HISS gives a regular O atom near the interface of amorphous SiO2 on amorphous InGaZnO4 (model 2) (2.3 Å into the amorphous InGaZnO4 from interface 1, total charge +1, reaction: O-H → H on another O, sought towards the channel's middle) (remark: one path at one site in one model; not checked against measurements) a forward reaction barrier of 1.44 eV, a reverse barrier of 0.73 eV and a ΔE_rxn of 0.72 eV.

DFT-r2SCAN gives vacant O site near the boundary between non-crystalline Al2O3 and non-crystalline SiO2 (2.1 Å into the amorphous Al2O3 from interface 1, total charge +1, reaction: H in the O vacancy → the vacancy + H on a nearby anion) (remark: one path at one site in one model; not checked against measurements) a forward reaction barrier of 3.00 eV.

DFT-HSE06 gives a vacant N site near the interface of Si3N4 on both polar faces of GaN (1.5 Å into the amorphous Si3N4 from interface 1, the Ga face, (0001), of GaN against Si3N4, total charge +1, reaction: the N vacancy + H2 → 2 H on its cations) (remark: one path at one site in one model; the bonds that change differ from those named; not checked against measurements) a forward reaction barrier of 0.61 eV, a reverse barrier of 1.00 eV and a ΔE_rxn of -0.39 eV.

HISS predicts that an O dangling bond (backed by one Si) near the interface of SiO2 on Si(001) (3.8 Å into the amorphous SiO2 from interface 1, total charge 0, reaction: O-H + H′2 → O-H′ + HH′) (remark: one path at one site in one model; the reactants have a lower arrangement; the same calculation in HSE06 missed its lab check) has a forward reaction barrier of 3.01 eV and a ΔE_rxn of -0.07 eV.

DFT-r2SCAN predicts that an O vacancy near the interface of m-HfO2(001) on a-SiO2 (0.6 Å into the amorphous SiO2 from interface 1, total charge +1, reaction: H in the O vacancy → the vacancy + H on a nearby anion) (remark: one path at one site in one model; not checked against measurements) has a forward reaction barrier of 2.22 eV, a reverse barrier of 0.83 eV and a ΔE_rxn of 1.40 eV.

r²SCAN+rVV10 gives a V_S defect in the vicinity of the interface between hBN and the MoS2 monolayer (1.5 Å into the monolayer MoS2 from interface 1, total charge +1, reaction: H in the S vacancy → the vacancy + H on a nearby anion) (remark: one path at one site in one model; may include a change elsewhere in the stack; not checked against measurements) a forward reaction barrier of 1.68 eV, a reverse barrier of 1.13 eV and a ΔE_rxn of 0.55 eV.

r²SCAN+rVV10 predicts that a Ga DB backed by three As atoms near the GaAs(110)/HfO2 interface (1.0 Å into the GaAs from interface 2, the lower (110) face of GaAs against HfO2, total charge 0, reaction: Ga• + H2 → Ga-H + H) (remark: one path at one site in one model; the released atom ends up bonded, not free; not checked against measurements) has a forward reaction barrier of 0.53 eV, a reverse barrier of 0.56 eV and a ΔE_rxn of -0.03 eV.

LC-ωPBE predicts that a Si dangling bond back-bonded to three N atoms near the interface of Si3N4 on the polar faces of Al0.25Ga0.75N (1.0 Å into the amorphous Si3N4 from interface 2, the N face, (000-1), of Al0.25Ga0.75N against Si3N4, total charge 0, reaction: Si• + H2O → Si-OH + H) (remark: one path at one site in one model; the released atom ends up bonded, not free; not checked against measurements) has a forward reaction barrier of 1.30 eV, a reverse barrier of 0.88 eV and a ΔE_rxn of 0.42 eV.

HISS predicts that a Si dangling bond (backed by three O) near the interface of SiO2 on Si0.5Ge0.5(001) strained to Si (3.6 Å into the amorphous SiO2 from interface 2, total charge 0, reaction: Si• + H2O → Si-OH + H) (remark: one path at one site in one model; an end point may not be fully relaxed; more than one step, with one saddle converged; the path dips below its start; not checked against measurements) has a forward reaction barrier of 0.59 eV.

DFT-r2SCAN predicts that V_O near an interface of HfO2/SiO2/Si(001) (0.3 Å into the Si from interface 1, the upper (001) face of Si against SiO2, total charge 0, reaction: among the atoms of Si-Si + HCl, a step that breaks Si-Si, Hf-Cl and O-H and forms Si-H, Si-Cl and Si-H) (remark: one path at one site in one model; a more direct path may be much lower; an end point may not be fully relaxed; more than one step, with one saddle converged; not checked against measurements) has a forward reaction barrier of 1.82 eV.

DFT-HSE06 predicts that vacant O site near the boundary between non-crystalline HfO2 and non-crystalline InGaZn4O7 (0.9 Å into the amorphous InGaZn4O7 from interface 2, total charge +2, reaction: H in the O vacancy + H on a nearby anion → the vacancy + H2) (remark: one path at one site in one model; the H2 is bound to the site; an end point may not be fully relaxed; more than one step, with one saddle converged; the path dips below its start; not checked against measurements) has a forward reaction barrier of 2.27 eV.

LC-ωPBE gives a Ga DB backed by three N atoms near the GaN(0001)/Al2SiO5 interface (0.9 Å into the GaN from interface 1, the Ga face, (0001), of GaN against Al2SiO5, total charge 0, reaction: Ga• + H2 → Ga-H + H) (remark: one path at one site in one model; the released atom ends up bonded, not free; not checked against measurements) a forward reaction barrier of 0.51 eV.